2H-MoS2 in P63/mmc, P on S's site next to interstitial H, 2H polytype, at the measured lattice, charge 0, atom: Mo with 1 P at 2.37 Å and 5 S at 2.40 to 2.42 Å, 2.4 Å from the defect by HSE06 ΔSCF on r²SCAN geometries (remark: such values missed their lab check, which had only other elements) => Mo 3d BE shift vs. pristine crystal -0.23 eV